Computed values

Calculations on ZrSc2 (space group No. 15) with DFT-r2SCAN yield a second-order elastic constant C44 of 34.1 GPa, a second-order elastic constant C55 of 34.3 GPa, a second-order elastic constant C66 of 38.4 GPa, a second-order elastic constant C15 of 1.6 GPa, a second-order elastic constant C25 of -0.8 GPa and a second-order elastic constant C35 of 2.6 GPa.
With DFT-r2SCAN, we obtain for NaCuC2O6 (space group No. 148) a magnetic moment per atom of 0.20 μ_B/atom.
With DFT-r2SCAN, we obtain for Ba2MgIn3Sn4 (space group P-4m2) an interband contribution to ε2 at 0.5 eV of 29, an interband contribution to ε2 at 0.75 eV of 24, an interband contribution to ε2 at 1 eV of 19, an interband contribution to ε2 at 1.25 eV of 16, an interband contribution to ε2 at 1.5 eV of 19 and an interband contribution to ε2 at 2 eV of 26.
Calculations on GaPd3Sc4 (space group No. 166) with DFT-r2SCAN yield an elastic shear modulus of 43.2 GPa, a modulus of elasticity in tension of 115 GPa, a Poisson's ratio ν of 0.33, a ρ of 6.51 g/cc, an inverse volume compressibility of 112 GPa and an A^U of 0.11.
Calculations on SrMn3(CO3)4 (space group R32) with r2SCAN+U yield an average Bader charge of Sr of 1.69 e, an average Bader charge of Mn of 1.63 e, an average Bader charge of C of 2.37 e and an average Bader charge of O of -1.34 e.
Calculations on FeOF (space group No. 92) with DFT-HSE06 yield a largest magnitude of the magnetisation integrated over one Fe-centred atomic sphere of 3.89 μ_B. Measurements on FeOF (P42/mnm) find an ordered moment of 4.8 μB (for Fe, 4.2 K).
With DFT-r2SCAN, we obtain for ScAu5 (space group P-62m) a density of states at the Fermi energy including spin-orbit interaction of 0.46 per eV per atom.
With DFT-r2SCAN, we obtain for SnMg (space group No. 12) a calculated VBM–CBM gap of 0.00 eV.